amorphous SiO2 with 4.1 OH per nm², reaction O-H* + Ru(cymene)(chd) → O-Ru(chd)(cymene·H)* (Ru(cymene)(chd) = (1,3-cyclohexadiene)(p-cymene)ruthenium) at a full inhibitor layer of bis(dimethylamino)dimethylsilane (bound by SiMe2(NMe2)2 + H* → SiC4H12N* + C2H7N; 2.1 per nm²), less one molecule per cell,, 1.45 nm² cell | optB88-vdW//r2SCAN+rVV10 (remark: not checked against measurements; one patch of a glass that a learned potential made; the reference layer relaxed to a lower form; the slab has a lower form) | transition-state energy (relative to the separated reactants): 0.55 eV | activation barrier (from the adsorbed state): 1.85 eV | shift of the transition-state energy by the inhibitor (inhibited less uninhibited surface, each at its best site): 0.62 eV | reaction energy (from the separated reactants to the adsorbed products): -0.21 eV